Computed values

- GaInPAs (space group Cm): PBE+D3(BJ) (remark: doubtful: it includes the strain energy of another functional's geometry) enthalpy of formation -0.24 eV atom⁻¹
- ordered Ga0.8Al0.2As (space group Imm2): MACE-MPA-0 (machine-learned potential) atomic volume 23.6 Å^3/atom